* bare W(110) vs. a-SiO2 (4.1 OH/nm²), initial uptake of WCl5 after the inhibitor aniline (100 Pa; a full layer wherever it stays), under 10 Pa of precursor: transition-state theory on r²SCAN+rVV10 (no better than guessing on published processes) (remark: this method missed its lab check on sticking probabilities; first steps on ideal surfaces, not a film's selectivity; one patch of a glass that a learned potential made; the slab has a lower form; this approach missed its lab check on selectivity; uptake on W(110) may be too high) base-10 logarithm of the uptake rate on W(110) relative to SiO2 at 250 °C 0.1, base-10 logarithm of the uptake rate on W(110) relative to SiO2 at 400 °C 0.7, base-10 logarithm of the uptake rate on W(110) relative to SiO2 at 550 °C 1.2